Computed values

With r²SCAN+rVV10, we obtain for triclinic C8H14F2O5 (P-1) an average Bader volume of C of 6.4 Å3, an average Bader volume of H of 5.5 Å3, an average Bader volume of O of 14.6 Å3 and an average Bader volume of F of 15.5 Å3. Calculations on monoclinic LaCeI5 (P2_1/m) with r²SCAN+rVV10 yield a site-resolved magnetic moment (La) of 0.18 μ_B and a site-resolved magnetic moment (Ce) of 1.33 μ_B. With r²SCAN with spin–orbit coupling, we obtain for PbMgSn2Br8 (P2/m) a magnitude of the valence-band spin splitting of 0.00 meV, a spin-splitting coefficient αVB of 0.00 eV Å, a conduction-electron spin splitting of 0.00 meV and a spin-splitting strength α in the conduction band of 0.00 eV Å. Calculations on Nd2(C2O4)(HPO3)2·4H2O (P-1) with r²SCAN shifted to the HSE06 gap yield a refractive index at 589 nm in a direction 47° from the b axis of 1.54, a refractive index at 589 nm in a direction 43° from the b axis of 1.61 and a refractive index (589 nm, 38° from c) of 1.65. Calculations on triclinic FeSn2V3(PO4)6 (P1) with HSE06 yield a theoretical energy gap of 2.11 eV. With r²SCAN with spin–orbit coupling, we obtain for Mg2ScNbN4 (P2/m) a magnitude of the valence-band spin splitting of 0.00 meV, a spin-splitting coefficient αVB of 0.00 eV Å, a conduction-electron spin splitting of 0.00 meV and a spin-splitting strength α in the conduction band of 0.00 eV Å. Calculations on tetragonal InSb2O4Br (P4/mmm) with r²SCAN yield a theoretical direct gap Eg,dir with spin-orbit coupling included of 2.05 eV. With r²SCAN+U+rVV10, we obtain for orthorhombic Co2FeCl6 (Ibam) a Bader partial charge averaged over Co sites of 1.22 e, a Bader partial charge averaged over Fe sites of 1.33 e and a Bader partial charge averaged over Cl sites of -0.63 e. Calculations on monoclinic C4H10Cl2N6O4Zn (P2_1/c) with r²SCAN+rVV10 yield a Zn 3d electron count per atom (filled states) of 10, a Zn 3d-band center vs. VBM (occupied states) of -3.88 eV, a C 2p electron count per atom (filled states) of 1.7, a C 2p-band center vs. VBM (occupied states) of -6.36 eV, an O 2p electron count per atom (filled states) of 4.8 and an O 2p-band center vs. VBM (occupied states) of -3.27 eV. With r²SCAN, we obtain for triclinic ordered Hf0.875Ti0.125O2 (P-1) a C44 of 118 GPa, a C55 of 123 GPa, a C66 of 91.3 GPa, a C14 of 0.9 GPa, a C15 of -30.8 GPa and a C16 of 17.0 GPa. Calculations on tetragonal Y2Zr (I4/mmm) with r²SCAN yield a nearest-neighbour Y–Zr distance of 3.36 Å. With r²SCAN, we obtain for Ca3PtIn3Si2 (P-62m) a product of resistivity and electron mean free path along the least favourable axis of 31.9 ×10⁻¹⁶ Ω m². Calculations on monoclinic W6PCl17 (C2) with r²SCAN+U+rVV10 yield a K/μ of 1.67, a longitudinal speed of sound of 2.42 km/s, a S-wave velocity VS of 1.40 km/s, a vm of 1.55 km/s, a Debye temperature of 161 K and a minimum lattice thermal conductivity of 0.35 W/m-K. Calculations on orthorhombic La5CoZn2 (Pbam) with r²SCAN yield a nearest-neighbour La–Co distance of 2.44 Å and a nearest-neighbour La–Zn distance of 3.06 Å. With r²SCAN+U, we obtain for monoclinic Cs3NpCl6 (C2/m) an average Bader volume of Cs of 40.6 Å3, an average Bader volume of Np of 21.1 Å3 and an average Bader volume of Cl of 38.5 Å3. With r²SCAN, we obtain for tetragonal MoNi12Sn3 (P4/mmm) a principal EFG component Vzz at the Mo site of 4.47 ×10²¹ V/m², a Mo quadrupolar asymmetry parameter ηQ of 0.00, a magnitude of the Mo quadrupole coupling constant of 2.38 MHz and a highest Mo NQR frequency of 0.714 MHz. With r²SCAN+U, we obtain for CsNiRhF6 (P312) a site-resolved magnetic moment (Ni) of 1.75 μ_B. With r²SCAN shifted to the HSE06 gap, we obtain for Ag3Cl2F (I4/mmm) a no(589 nm) of 2.05 and a refractive index nc at 589 nm of 2.07. Calculations on orthorhombic Mg6Au5Sn (Immm) with r²SCAN yield a hyperbolic spectral bandwidth Δ(ħω) of 0.00 eV and an average interband ε₂ between 800 and 2500 nm of 66. With r²SCAN+rVV10, we obtain for AlVTe2O8 (P21/c) a C11 of 68.3 GPa, a C12 of 26.2 GPa, a C13 of 38.3 GPa, a C22 of 141 GPa, a C23 of 46.2 GPa and a C33 of 117 GPa. Calculations on hexagonal Hf3Cu2In3 (P-62m) with r²SCAN (remark: metallic, and in good metals electrons carry most of the heat) yield a K/μ of 2.06, a longitudinal speed of sound of 4.19 km/s, a S-wave velocity VS of 2.28 km/s, a vm of 2.54 km/s, a Debye temperature of 283 K and a minimum lattice thermal conductivity of 0.68 W/m-K. Calculations on orthorhombic ZnMnSiO4 (Cmcm) with r²SCAN+U shifted to the HSE06 gap yield a direct absorption onset at α = 1 μm⁻¹ of 4.48 eV, a theoretical E_onset − Eg of 1.14 eV, a direct absorption onset at α = 10 μm⁻¹ of 5.84 eV, a coefficient of direct absorption for 589 nm light of 0.00 per μm and a η_max of an ideal 0.5 μm thick solar cell (direct transitions only) of 0.1 %. Calculations on YAgTe2 (P3m1) with r²SCAN+rVV10 yield a formation energy of -1.05 eV atom⁻¹. With r²SCAN, we obtain for tetragonal Rh4PdBe5 (P4/mmm) a mean atomic volume of 10.7 Å³/atom.